| Compound | Space group | Case | Method | Calculated minimum direct band gap [eV] | Strain energy per atom [meV/atom] | Mean in-plane stress σ<sub>∥</sub> (positive = tensile) [GPa] |
|---|---|---|---|---|---|---|
| Sc<sub>6</sub>AsN<sub>5</sub> | P31m | (0001)-plane biaxial strain: +1%, cell clamped out of plane | HSE06 | 2.748 | 2.981 | 2.949 |